Calculated properties

compound, system, method, result
gas-phase protolysis Nb((CH3)3CN)(N(CH3)2)3 + HI → Nb((CH3)3CN)(N(CH3)2)2I + HN(CH3)2, -, ωB97X-D3(BJ), length of the reacting Nb–N bond in the first reactant 2.00 Å; Mayer bond order of the reacting Nb-N bond in the first reactant 0.85; atomic charge of Nb in the first reactant from Hirshfeld population analysis 0.78 e; internuclear distance of the reacting H–I bond in the second reactant 1.61 Å; second-reactant Mayer bond order for the H–I bond that undergoes reaction 0.99
an intermediate of the gas-phase ligand exchange Nb((CH3)3CN)(N(CH3)2)3 + AlH(CH3)2 → NbH((CH3)3CN)(N(CH3)2)2 + Al(N(CH3)2)(CH3)2, "singlet, with both the old and the new bonds", ωB97X-D3(BJ), Nb–N separation for the bond that undergoes scission in the reaction 2.19 Å; Nb-N Mayer bond order (bond broken by the reaction) 0.53; Al–H separation for the bond that undergoes scission in the reaction 1.66 Å; Al-H Mayer bond order (bond broken by the reaction) 0.58; d(Nb–H) for the bond formed by the reaction 2.18 Å; Mayer bond index of the Nb-H bond that the reaction creates 0.29